Simulation summary

Within PBEsol, MgZn3S4 (Pm-3m) (under 5 GPa) is found to have a lattice constant a of 4.981 Å, a mass density of 4.685 g/cm^3, an average nearest-neighbor distance of 2.490 Å, a shortest center-to-vertex distance in the S coordination polyhedron of 2.490 Å, a longest S bond length in the first coordination shell of 2.490 Å and a relative volume variation of -4.715 %.
AuCu3O2 (R-3m) was studied in PBEsol (remark: doubtful), where its lattice constant a equals 5.959 Å, its c equals 8.036 Å and its mean distance d_avg of the 2 nearest atoms from the Au site equals 2.041 Å.